[BEEF-vdW] FePdAl2 intermetallic in P4/mmm, (110) slab, 6.2 Å thick (remark: doubtful: it includes the strain energy of another functional's geometry): E_surf = 1.91 J m-2
[PBEsol] (010) La4 N2 O3 surface in C2/m, 7.3 Å thick: E_surf = 1.00 J m-2
[LDA] PuPt in Cmcm, (001) surface, 8.5 Å film (remark: doubtful: it includes the strain energy of another functional's geometry): E_surf = 1.57 J m-2
[PET-OMat-S (machine-learned potential)] VPt3 in Pm-3m, (311) surface, 5.8 Å film: E_surf = 2.01 J m-2
[LDA] Ti2Ga intermetallic in Cmcm, (001) slab, 9.1 Å thick (remark: doubtful: it includes the strain energy of another functional's geometry): E_surf = 2.14 J m-2
[r2SCAN+SOC] LaRhGa3 in I4mm, (100) surface, 6.4 Å film (remark: doubtful: it includes the strain energy of another functional's geometry): E_surf = 1.21 J m-2
[PET-OMAD-S (machine-learned potential)] Rh2In2Sn intermetallic in P-3m1, (10-10) slab, 11.5 Å thick: E_surf = 1.51 J m-2
[HSE06] Ta2NbP in Cmcm, (010) surface, 9.6 Å film (remark: doubtful: it includes the strain energy of another functional's geometry): E_surf = 2.81 J m-2
[PBEsol] TiPd7Cu4 intermetallic in P-3m1, (10-10) slab, 3.7 Å thick: E_surf = 1.94 J m-2
[rigid-ion Morse (force field)] BaO in P63/mmc, (10-10) surface, 11.7 Å film: E_surf = 0.46 J m-2
[HSE06] ScHfRuCo in P4mm, (110) surface, 6.7 Å film (remark: doubtful: it includes the strain energy of another functional's geometry): E_surf = 2.32 J m-2
[r2SCAN] Pd2AuAg2In2 intermetallic in C2/m, (100) slab, 9.1 Å thick: E_surf = 0.98 J m-2
[PBEsol] Y5RhPd4 in P4/mmm, (110) surface, 7.3 Å film: E_surf = 1.20 J m-2
[r2SCAN+rVV10] BeZnTe2 in P3m1, (11-20) surface, 10.3 Å film: E_surf = 0.41 J m-2
[r2SCAN] La4Zn3Ga in R-3m, (11-20) surface, 10.4 Å film: E_surf = 0.81 J m-2
[r2SCAN] ZrMoGe (zirconium molybdenum germanide) in Pnma, (001) slab, 4.1 Å thick: E_surf = 2.31 J m-2